Calculations on the second intermediate in the aqueous cleavage of the Zr-O bond of Zr(OSiH3)2(OH)-OSiH3 (a cluster model of a silicate of Zr) by F⁻ (3 further explicit waters, etchant at 1 mol/L, a path on which the metal first binds the new group; at this point: with the bond whole and a new group other than water on the metal) with B3LYP-D4/C-PCM yield a zirconium–oxygen separation along the bond to the leaving group of 2.352 Å, a Zr-F bond length (entering group) of 2.039 Å and an angle between the newly formed bond and the leaving-group bond of 85 deg.
With r2SCAN meta-GGA, we obtain for an ordered alloy with Sc on 1 of 8 Ti sites in TiN [Fm-3m, no. 225] (neutral Ti7ScN8 cell of symmetry Fm-3m, in tension along [100], other stresses relaxed) an E<sub>strain</sub> at tensile strain ε = 1% of 1.7 meV/atom, an E<sub>strain</sub> at tensile strain ε = 2.5% of 9.5 meV/atom, an E<sub>strain</sub> at tensile strain ε = 5% of 33.8 meV/atom, an E<sub>strain</sub> at tensile strain ε = 7.5% of 68.7 meV/atom, an E<sub>strain</sub> at tensile strain ε = 10% of 111.0 meV/atom and an E<sub>strain</sub> at tensile strain ε = 12.5% of 157.4 meV/atom.